Simulation summary

ordered Ba₀.₇₅Sr₀.₂₅CuO₂ in Cm, +2% biaxial strain in the (010) plane by optPBE-vdW → V/N 17 Å³/atom
Au₄NiY in F4̄3m by LDA → mean density of states in a window of roughly ±0.2 eV centred on EF 0.621 states/eV per atom
ScP (scandium monophosphide) in P6₃/mmc by PET-OMat-S (machine-learned potential) → second-order elastic constant C44 73.60 GPa, Voigt-Reuss-Hill Poisson ratio ν_VRH 0.227, longitudinal wave velocity of the polycrystalline aggregate 7.484 km/s, transverse wave speed cT in a polycrystalline solid 4.449 km/s, θD from elastic constants 545.7 K
V₂CuS₆ in C2/m by PBEsol+DMFT → largest long-lived d-shell local moment in the paramagnetic state 0.112 μ_B, max. instantaneous d moment 1.746 μ_B, quasiparticle mass renormalization 1.077
Sc₂Ge₃S₃Te₃ in R3m by HSE06 (remark: doubtful: it includes the strain energy of another functional's geometry) → heat of formation -0.7 eV atom⁻¹
Mg2VPt5B2 in P4/mbm by PBE → heat of formation -0.5 eV atom⁻¹
ordered Mg₀.₅Zn₀.₅O in C2/m by r2SCAN → V/N 10 Å³/atom
Ga₂InPdLa in Imm2 by PBEsol → V/N 21 Å³/atom